Computed values

At the r2SCAN level, CsScGeBr6 (space group P312) shows a volume of 39.4 A^3/atom.

According to mBEEF, CaRu3SnGe (space group P-6m2) has a calculated bandgap energy of 0.00 eV.